With HSE06@PBE, we obtain for the (100) surface of In2AlSb3 in I-4m2 (9.2 Å film) a calculated band gap of 1.32 eV. Calculations on a neutral zinc-on-cadmium antisite defect (Zn_Cd) (site 2 of 3) in Zn2Cd3BeS6 in P3m1 (36-atom host supercell) with DFT (r2SCAN) yield a calculated widest gap near the Fermi level of 1.961 eV and a calculated gap between filled and empty levels of 1.961 eV.